DFT results

When NaSn2VBr8 in P2/m is calculated with r²SCAN+U+rVV10, the conduction-band effective mass is 5.00 m_e.
When Bi2MgHfO6 in R3 is calculated with DFT (r2SCAN), the conduction-band effective mass is 0.65 m_e.
When CrGe2Br6 in C2/m is calculated with r²SCAN+U+rVV10, the conduction-band effective mass is 1.90 m_e.
When Mg2CdS3 in Fdd2 is calculated with DFT (r2SCAN), the conduction-band effective mass is 0.27 m_e.
We ran DFT (r2SCAN) on Ba4CoI2O12 in R-3m and found that its conduction-band effective mass is 0.51 m_e.
When Aurivillius-phase strontium bismuth tantalum oxide in Cmc21 is calculated with DFT (r2SCAN), the conduction-band effective mass is 0.56 m_e.
We ran DFT (r2SCAN) on MgCd2O3 in Cmc21 and found that its conduction-band effective mass is 0.25 m_e.
We ran DFT (r2SCAN) on sodium phosphanide in C2/c and found that its conduction-band effective mass is 0.52 m_e.
When Rb6I2BrCl3 in C2/m is calculated with r²SCAN+rVV10, the conduction-band effective mass is 0.40 m_e.
When Rb3Bi3UTe8 in R-3m is calculated with r²SCAN+rVV10, the conduction-band effective mass is 4.80 m_e.
When NiMn5Br12 in C2/m is calculated with r²SCAN+U+rVV10, the conduction-band effective mass is 36.00 m_e.
We ran DFT (r2SCAN) on Li4Tb3BiSe8 in R-3m and found that its conduction-band effective mass is 0.58 m_e.
When YHfIrO6 in P-31c is calculated with DFT (r2SCAN), the conduction-band effective mass is 5.30 m_e.
We ran r²SCAN+rVV10 on C2O5F2 in P41212 and found that its conduction-band effective mass is 4.50 m_e.
When Li4VI6F in Cm is calculated with r²SCAN+U+rVV10, the conduction-band effective mass is 15.00 m_e.
When GdScH2Cl4 in P-6m2 is calculated with r²SCAN+rVV10, the conduction-band effective mass is 4.00 m_e.